First-principles data

optB88-vdW gives Co$_{3}$Cu$_{2}$ in #8 a DOS near E$_{F}$ (about ±0.4 eV) of 1.078 states/eV per atom, a spin polarization near E$_{F}$ of -64.09 % and a max. atomic spin moment m$_{s}$ of 1.566 Bohr magnetons.